Computed values

Within HSE06-D3(BJ), the band of the O-H stretch of weakly hydrogen-bonded OH bonded to Si (the higher in wavenumber of 2 such; one mode per cell) at the reacting site before the step O-HfBr3* + NH3 → O-HfBr2(NH2)* + HBr (earlier: HfBr4 binds at O-H and loses Br as HBr) on hydroxylated α-cristobalite SiO₂(101) (single silanols, 4.9 OH/nm²) (slab model with a cell area of 1.6 nm²) is found to have a ⟨d⟩ of the stretching bonds of 0.959 Å.
The band of the Ge-H stretch of GeH bonded to Ge and two Si (one mode per cell) at the reacting site before the step Br* + H* → HBr(g) (at the two atoms of one dimer (Ge-Br and Ge-H)) on otherwise H-covered Si(001)-2×1 (2.4 nm² cell) was studied in rev-vdW-DF2, where its ⟨d⟩ of the stretching bonds equals 1.551 Å.
Within GGA-PBEsol, the band of the symmetric N-H stretch of hydrogen-bonded NH2 bonded to Si (4 modes per cell) at the reacting site before the step N-H* + Hf(NMe2)4 → N-Hf(NMe2)3* + HNMe2 on NH₂/NH-terminated β-Si₃N₄(10-10) (4.5 NH₂ nm⁻², 4.5 NH nm⁻²) (slab model with a cell area of 1.3 nm²) is found to have a ⟨d⟩ of the stretching bonds of 1.032 Å.
Within rev-vdW-DF2, the band of the C-H stretch of CH bonded to two C and Ru (4 modes per cell) at the reacting site after the step O-H* + Ru(EtCp)(dmpd) → O-Ru(EtCp)* + Hdmpd (dmpd = 2,4-dimethylpentadienyl) on hydroxyl-terminated monoclinic HfO₂(-111) with 2.3 terminal and 2.3 bridged OH per nm² (slab model with a cell area of 1.3 nm²) (remark: the product may have lower forms) is found to have a ⟨d⟩ of the stretching bonds of 1.091 Å.
Within rev-vdW-DF2, the band of the antisymmetric Hf-N stretch of N bonded to two C and Hf (mixed with the rock of CH3 bonded to N; symmetric N-C stretch of CH3 bonded to N; one mode per cell) at the reacting site after the step O-H* + Hf(NMe2)4 → O-Hf(NMe2)3* + HNMe2 on 2×1-reconstructed (100) face of germanium with each row consisting of identically oriented OH–Ge–Ge–H dimers (slab model with a cell area of 1.3 nm²) (remark: the product may have lower forms) is found to have a ⟨d⟩ of the stretching bonds of 2.030 Å.